{"compound": "InAlO3", "space_group": "P63/mmc", "method": "r²SCAN", "high-frequency dielectric constant ε_∞ (r2SCAN)": 3.63}
{"compound": "(1 0 1)-oriented Cu2GaAlSe4 surface", "space_group": "I-4", "method": "r2SCAN+rVV10", "E_surf [J/m^2]": 0.6}
{"compound": "(30-32)-oriented ZrIrSn surface", "space_group": "P-62m", "method": "r²SCAN", "E_surf [J/m^2]": 1.5}
{"compound": "BaZn2(PO4)2", "space_group": "P2_1/c", "method": "r²SCAN", "formation energy from the elements [eV atom⁻¹]": -2.5}